Calculated properties

## O3 V1 Zn1(001) surface (P1̄, triclinic), 15.0 Å film
MS1 results
magnetic moment per atom: 0.20 μB/atom

## Mg4 Ni1 Sc5(101) surface (P4/mmm, tetragonal), 12.6 Å film
HSE06 results
remark: doubtful
magnetic moment per atom: 0.09 μB/atom

## Al1 Fe2 Mn1 Nb2 (Cmcm, orthorhombic)
MS1 results
magnetic moment per atom: 0.68 μB/atom

## TiVO4 (Pmma), (100) surface, 7.6 Å film
r2SCAN+D3(BJ)-ATM results
magnetic moment per atom: 0.17 μB/atom

## Rb2LiCrI6, (10-10) film, about 14 Å thick (on the ordered crystal's own axes)
HSE06 results
magnetic moment per atom: 0.30 μB/atom

## Co3 Fe3 Ni1 (I4mm, tetragonal)
r2SCAN results
magnetic moment per atom: 2.06 μB/atom

## Fe4 Rh5 Zn1(110) surface (P4/mmm, tetragonal), 8.4 Å film
HSE06 results
magnetic moment per atom: 1.85 μB/atom

## Ba2 Co1 O6 U1 (Fm3̄m, cubic)
PBEsol+U results
magnetic moment per atom: 0.30 μB/atom

## EuPd3 (Pm-3m), (111) surface, 4.7 Å film
HSEsol results
magnetic moment per atom: 1.76 μB/atom

## Ga1 Mn1 Sn1, thin film exposing the (001) face, about 12 Å thick, with Zn for the outermost Sn
HSE06 results
magnetic moment per atom: 1.08 μB/atom

## Co1 Pt2(100) surface (I4/mmm, tetragonal), 5.4 Å film
r2SCAN results
magnetic moment per atom: 0.97 μB/atom

## cobalt(III) selenide (Co₂Se₃) (R3̄c, rhombohedral), (0001) face, 5.2 Å film
HSE06 results
magnetic moment per atom: 0.40 μB/atom

## Rh3Co7 (Amm2), (110) surface, 3.9 Å film
r2SCAN results
magnetic moment per atom: 1.73 μB/atom

## VMn3Te8 (R-3m), sheet, 2 layers
r2SCAN results
magnetic moment per atom: 0.89 μB/atom

## BaGdO2 (R-3m), (11-20) surface, 3.5 Å film
HSE06 results
magnetic moment per atom: 1.99 μB/atom

## Mg1 S8 V4(001) surface (F4̄3m, cubic), 9.7 Å film
LDA results
magnetic moment per atom: 0.44 μB/atom

## Au1 Nd1 Sb2(100) surface (P4/nmm, tetragonal), 6.6 Å film
PBEsol results
magnetic moment per atom: 0.85 μB/atom

## Ir2 Np1 Si2 (P4/nmm, tetragonal)
PBEsol+SOC results
remark: not the ground state
magnetic moment per atom: 0.58 μB/atom

## LaFeSi2 (R-3m), (11-20) surface, 3.9 Å film
r2SCAN results
magnetic moment per atom: 0.67 μB/atom

## ScHfSn, (100) film, about 8 Å thick ({110} on the underlying tetragonal axes), with Ti for the outermost Sc
HSE12 results
magnetic moment per atom: 0.18 μB/atom

## Cu2 Ni1 Pd1(112̄0) surface (R3̄m, rhombohedral), 6.5 Å film
v2-sregTM results
magnetic moment per atom: 0.13 μB/atom

## RuCoNi (Pmm2), (010) surface, 8.9 Å film
r2SCAN results
magnetic moment per atom: 1.00 μB/atom

## Pt2Ni5 (C2/m), (001) surface, 17.0 Å film
HSE06 results
remark: doubtful: the cells may be in different spin or electronic states, so their differences needn't come from the stated change
magnetic moment per atom: 0.79 μB/atom

## Al4 Co3 Ni2 Ru3 (P2/m, monoclinic)
PBEsol results
magnetic moment per atom: 0.14 μB/atom

## YbIr, (110) film, about 12 Å thick, with Co for the outermost Ir
r2SCAN+SOC results
remark: 4f moments left out
magnetic moment per atom: 0.41 μB/atom

## Cs2KNiF6 (Fm-3m), (110) surface, 6.3 Å film
WC results
magnetic moment per atom: 0.10 μB/atom

## Fe6 Sn1 (C2/m, monoclinic)
r2SCAN results
magnetic moment per atom: 2.23 μB/atom

## Co2 Ni1 Pd1(100) surface (I4̄m2, tetragonal), 7.3 Å film
BLYP results
magnetic moment per atom: 1.19 μB/atom

## Fe1 Hf1 Mg2 Rh4 (P4/mmm, tetragonal)
PBEsol results
magnetic moment per atom: 0.54 μB/atom

## C1 Cr1 Mo1(112̄0) surface (P3m1, trigonal), 5.9 Å film
r2SCAN results
remark: doubtful
magnetic moment per atom: 0.39 μB/atom

## Fe1 Pt2 W1(100) surface (I4/mmm, tetragonal), 5.7 Å film
r2SCAN results
magnetic moment per atom: 0.76 μB/atom

## N4 Ti4 V1(001) surface (I4/m, tetragonal), 6.3 Å film
HSE06 results
magnetic moment per atom: 0.16 μB/atom